CH3NC(CH3)NCH2 adsorbed on Al/Cu-terminated η2-CuAl(001) (axes b < c < a)
functional: rev-vdW-DF2
remark: this method missed its lab check on binding energies
ΔG_ads (harmonic approximation, 200 °C, 10 Pa): -2.08 eV
ΔG_ads (harmonic approximation, 300 °C, 10 Pa): -1.76 eV
ΔG_ads (harmonic approximation, 400 °C, 10 Pa): -1.45 eV

hafnium zirconate (HfZrO4) in Pc, monoclinic, Sc_Hf–N_O complex, polar orthorhombic phase, Hf and Zr in alternate (001) planes, charge +2, at a 3-fold site of O, C1 symmetry, atom: the defect's N, with 2 O, 1 Sc and 1 Hf as neighbours
functional: r2SCAN
ωE (stiffest axis, all other atoms clamped): 790 cm^-1
ν̃_E (intermediate-stiffness axis, all other atoms fixed): 563 cm^-1
single-atom vibrational frequency in the softest direction with all other atoms frozen: 539 cm^-1

TiSi2 in Cmcm, Sc migration by the vacancy mechanism, on Ti's site, paired with a vacancy of Ti, axes a < c < b
functional: r2SCAN
Bader charge of Sc in the lowest-energy configuration: 1.37 e
Sc magnetic moment in the lowest-energy configuration: 0 μB
relaxation volume Ω_rel of the lowest-energy state: 1.1 Å3
d_min(Sc-Si) in the lowest-energy configuration: 2.62 Å
d_min(Sc-Ti) in the lowest-energy configuration: 3.30 Å

the reaction H2O2* → OOH* + H* on Mo(110) precovered with 8.9 Cl per nm², 1.12 nm² cell
functional: harmonic transition-state theory on RPBE//rev-vdW-DF2
remark: an adsorbed state may be short-lived; only a state on top of the layer, and a chemisorbed one may have been missed; only an estimate, as no saddle converged; may be too fast, as any rise to the separated fragments isn't counted; a reactant or product has no intact minimum; the reactant is unbound in this method, so this means little
log10 of the forward rate constant in s⁻¹ at 200 °C: -4.3
log10 of the forward rate constant in s⁻¹ at 300 °C: -1.6
log10 of the forward rate constant in s⁻¹ at 400 °C: 0.3

reaction ZrCpCl3* + Al(CH3)3* → Al(CH3)3Cl* + ZrCpCl2* on Al-terminated D023-ZrAl3(110)
functional: rev-vdW-DF2
remark: this method missed its lab check; only an estimate, as no saddle converged
activation energy Ea (reference: reactants adsorbed separately): 0.63 eV

SiF2N(CH3)2* → N(CH3)2* + SiF2* on the Si-terminated HfSi(210) surface (b < c < a)
functional: rev-vdW-DF2
remark: this method missed its lab check
activation barrier relative to the adsorbed reactant: 0.70 eV

H2O + Si(OH)3-OSi(OH)3 (SiO2 cluster model) in water, fourth transition state of Si-O bond cleavage, 6 further explicit waters, in pure water, associative path; at this point: Si-O breaks
functional: ωB97M-V/SMD//B3LYP-D4
Wiberg bond index (WBI) for the Si-O bond to the departing group: 0.19
central Si atomic charge (IAO): 1.92 e
intrinsic atomic orbital (IAO) charge of the departing oxygen: -0.88 e

Si3N4 in P31c, α-Si3N4-type structure, in tension along [0001], other stresses relaxed
functional: r2SCAN
deformation energy ΔE at 15% strain in tension: 251.2 meV/atom
deformation energy ΔE at 17.5% strain in tension: 328.6 meV/atom
deformation energy ΔE at 20% strain in tension: 411.6 meV/atom
deformation energy ΔE at 22.5% strain in tension: 498.8 meV/atom
deformation energy ΔE at 25% strain in tension: 588.2 meV/atom
deformation energy ΔE at 27.5% strain in tension: 677.5 meV/atom

monoclinic hafnium(IV) oxide in P2_1/c, monoclinic, N_i–Ti_Hf complex, net spin 0 μB at charge +1 and 1 μB at charge 0, in a metastable form at charge +1
functional: r2SCAN
remark: one charge is never the lowest (negative U); such energies were too low in their lab check
classical (Franck-Condon) emission energy for radiative electron capture at charge +1: 2.33 eV
E_abs for electron photoemission to the conduction band from q = 0 (vertical): 4.51 eV

rutile TiO2, clean (110) surface, ordered monolayer of the thiol C2H6S (R-SH → RS* + H*, R = ethyl, H* on a surface anion), 3.49 molecules per nm², 2 per cell
functional: r2SCAN+rVV10 on rev-vdW-DF2 geometries
remark: this kind of calculation missed its lab check; sensitive to the slab's thickness; such changes were mostly too negative; protons moved, so the layer isn't quite the equation's product
work function change upon coating (vacuum level shift, no band bending): -1.28 eV

B-Nb2O5 in C2/c, interstitial Ag, with the pure elements as reservoirs
functional: r2SCAN with HSE06 band edges
remark: a lower state may be missing; not checked against measurements
defect formation energy E^f for a mid-gap Fermi level: 1.07 eV
ground-state defect charge for EF − EV = Eg/2: 1 e

a-In–Ga–Zn–O with cation ratio In:Ga:Zn = 10:1:1, O atom (of those within 4 Å) whose 1s level changes most at an O vacancy holding one H (charge -1; with two electrons trapped on metals)
functional: r2SCAN ΔSCF
remark: not checked against measurements; a learned potential made the glass; without the cell's charged background, about 0.2 eV higher per unit of positive charge; most sites may ionize in a larger cell; some sites aren't minima in HSE06; some sites include a lasting rearrangement of the glass; most sites are probably less stable than at charge +1
mean O 1s binding energy of 23 sites minus that of all O atoms in the defect-free film: -0.13 eV
O 1s chemical shift with respect to the average O 1s binding energy in the defect-free film, lowest of 23 sites: -0.74 eV
XPS binding-energy shift of O 1s from the oxygen average in the defect-free film (highest value among 23 sites): 0.56 eV
mean O 1s binding-energy shift of the 4 sites coordinated by 2 In and 1 Ga, referenced to the mean for O in the defect-free film: 0.01 eV
mean O 1s binding-energy shift of the 4 sites coordinated by 2 In and 1 Zn, referenced to the mean for O in the defect-free film: -0.51 eV
O 1s ⟨ΔEb⟩ over the 4 sites with bonds to 3 In (zero at the mean O binding energy of the film without defects): -0.24 eV